Task: estimate the r2SCAN+rVV10 result for C₁₀H₆Cl₆N₂Zn (space group P4̄b2, #117).
Answer: n(Zn 3d) per atom summed over filled states 10, occupied Zn 3d band center relative to the valence band maximum -4.51 eV, n(C 2p) per atom summed over filled states 2.7, occupied C 2p band center relative to the valence band maximum -5.03 eV, n(N 2p) per atom summed over filled states 3.5 and occupied N 2p band center relative to the valence band maximum -4.17 eV

Task: estimate the DFT-r2SCAN result for Zn₄Ti (space group Imma, #74).
Answer: n(Ti 3d) per atom summed over filled states 3.5, occupied Ti 3d band centre relative to E_F -1.30 eV, n(Zn 3d) per atom summed over filled states 10 and occupied Zn 3d band centre relative to E_F -7.45 eV

Task: estimate the DFT-r2SCAN result for Al₃Ba₃N₅ (space group P1̄, #2).
Answer: n(Ba 5p) per atom summed over filled states 5.9, occupied Ba 5p band center relative to the valence band maximum -12.24 eV, n(Al 3p) per atom summed over filled states 1.0, occupied Al 3p band center relative to the valence band maximum -2.96 eV, n(N 2p) per atom summed over filled states 4.6 and occupied N 2p band center relative to the valence band maximum -1.97 eV

Q: What does DFT-r2SCAN give for Sc6SiTe5 (space group C2/m)?
A: The n(Sc 3d) per atom summed over filled states is 1.9, the occupied Sc 3d band centre relative to E_F is -2.56 eV, the n(Si 3p) per atom summed over filled states is 3.4, the occupied Si 3p band centre relative to E_F is -2.41 eV, the n(Te 5s) per atom summed over filled states is 1.7 and the occupied Te 5s band centre relative to E_F is -12.48 eV.

Task: estimate the r2SCAN+rVV10 result for CdCu₂GeTeSe₃ (space group Cm, #8).
Answer: n(Ge 4p) per atom summed over filled states 2.3, n(Te 5s) per atom summed over filled states 1.8, occupied Te 5s band center relative to the valence band maximum -11.75 eV, n(Te 5p) per atom summed over filled states 4.6, occupied Te 5p band center relative to the valence band maximum -3.21 eV and n(Se 4p) per atom summed over filled states 4.7

Q: What does DFT-r2SCAN give for Heusler ZnCo₂Ge?
A: The n(Ge 4p) per atom summed over filled states is 3.4 and the occupied Ge 4p band centre relative to E_F is -4.88 eV.

Task: estimate the DFT-r2SCAN result for CoTaTi₄ (space group Cmmm, #65).
Answer: n(Ti 3d) per atom summed over filled states 3.0, occupied Ti 3d band centre relative to E_F -1.42 eV, n(Ta 5d) per atom summed over filled states 4.1, occupied Ta 5d band centre relative to E_F -2.00 eV, n(Co 3d) per atom summed over filled states 7.8 and occupied Co 3d band centre relative to E_F -2.62 eV

Q: What does DFT-r2SCAN give for Ir₃Ru₂Y₂B₄ (space group Fmmm, #69)?
A: The n(Y 4d) per atom summed over filled states is 1.9, the occupied Y 4d band centre relative to E_F is -2.83 eV, the n(Ru 4d) per atom summed over filled states is 7.3, the occupied Ru 4d band centre relative to E_F is -2.48 eV, the n(Ir 5d) per atom summed over filled states is 7.8 and the occupied Ir 5d band centre relative to E_F is -3.81 eV.

Task: estimate the DFT-r2SCAN result for Hf₃PN₆ (space group Cmc2₁, #36).
Answer: n(Hf 5d) per atom summed over filled states 1.9, occupied Hf 5d band centre relative to E_F -3.50 eV, n(P 3p) per atom summed over filled states 1.1, occupied P 3p band centre relative to E_F -5.37 eV, n(N 2p) per atom summed over filled states 4.2 and occupied N 2p band centre relative to E_F -2.93 eV

Task: estimate the DFT-r2SCAN result for Ga₄PdRh₂Ca (space group R3̄m, #166).
Answer: n(Ga 4p) per atom summed over filled states 2.2 and occupied Ga 4p band centre relative to E_F -3.51 eV

Task: estimate the r2SCAN+rVV10 result for C₂₆H₂₂Br₂N₂O₄ (space group P1̄, #2).
Answer: n(N 2p) per atom summed over filled states 3.6, occupied N 2p band center relative to the valence band maximum -3.99 eV, n(Br 4p) per atom summed over filled states 5.0 and occupied Br 4p band center relative to the valence band maximum -2.05 eV

Task: estimate the DFT-r2SCAN result for Nb4GeB (space group P4/mcc).
Answer: n(Nb 4d) per atom summed over filled states 4.2, occupied Nb 4d band centre relative to E_F -2.27 eV, n(Ge 4s) per atom summed over filled states 1.2, occupied Ge 4s band centre relative to E_F -9.63 eV, n(Ge 4p) per atom summed over filled states 2.8 and occupied Ge 4p band centre relative to E_F -3.84 eV